First-principles data

Q: What does r2SCAN+rVV10 give for a surface Ru atom (bonded to 9 Ru, and to O of the adsorbate; 0.1 Å above the adsorbate-free surface's top heavy atom) beside intact adsorbed SiMe3(OEt) on pristine Ru(0001) (θ = 0.99 nm⁻²) (remark: at best metastable, as a reacted form is lower)?
A: The minimum bond distance r_min(Ru–Ru) is 2.62 angstrom, the longest Ru-Ru bond distance is 2.73 angstrom and the length of the Ru-O bond to the adsorbed species is 2.36 angstrom.